Simulation summary

HfTiN2 (hafnium titanium nitride) (Pmmn) | DFT (PBEsol) | ΔHf -1.9 eV atom⁻¹
AlTlAgNaS4 (I-4) | HSE06 hybrid DFT | ΔHf -0.8 eV atom⁻¹
SnEu2SeTe2 (Immm) | DFT (PBEsol) | ΔHf -1.3 eV atom⁻¹
Fe2CuIO6 (R3) | CHGNet 0.3.0 (machine-learned potential) (remark: not the ground state; without LO-TO splitting) | top zone-centre optical mode 661 1/cm
CrPt2Cd intermetallic (P4/mmm), uniaxial strain ε = +2.4% along [110] | AM05 | near-Fermi-level density of states (DOS, window half-width ≈ 0.4 eV) 0.789 states/eV per atom | largest atomic spin magnetic moment 2.415 μB
Ta5W4Ru intermetallic (P4/mmm) | r2SCAN meta-GGA | ΔHf -0.2 eV atom⁻¹
Al3GaSbAs3 (P3m1) | PET-OMAD-S (machine-learned potential) | ΔHf -0.3 eV atom⁻¹
NiAs-type NbS, uniaxially strained by +3% along [1-100], zero transverse strain | PET-MAD-S 1.6 (machine-learned potential) | E_strain 9.834 meV/atom | uniaxial normal stress (compression negative) 6.564 GPa
Sn4TeS7 (P3m1), ε_biax = +3% in the (0001) plane | r2SCAN+D3(BJ) (remark: doubtful) | orientationally averaged effective hole mass (harmonic average) 4.213 m_e
WTe2F (R-3m) | r2SCAN meta-GGA | ΔHf -0.2 eV atom⁻¹
Zn5S4Te (I-4) | HSE06 hybrid DFT | computed direct band gap 2.871 eV | orientationally averaged effective hole mass (harmonic average) 0.421 m_e
Cr3Hf2Ta3C8 (chromium hafnium tantalum carbide) (P2/m) | HSE12s | near-Fermi-level density of states (DOS, window half-width ≈ 0.4 eV) 0.155 states/eV per atom | spin polarization near the Fermi level 27.63 % | largest atomic spin magnetic moment 2.586 μB
Fe4PtNi intermetallic (Cmmm), +1.6% biaxial (001) strain at constant perpendicular cell length | MVS | magnetic moment per atom 2.1 μ_B/atom
TiW2Mn intermetallic (P4/nmm), ε_biax = -1.2% in the (001) plane | vdW-DF | computed Eg 0.0 eV
InNbO4 (indium niobium oxide) (Cc) | HSE06 hybrid DFT | ΔHf -2.3 eV atom⁻¹
WIr2Co intermetallic (I4/mmm) | SCAN | magnetic moment per atom 0.5 μ_B/atom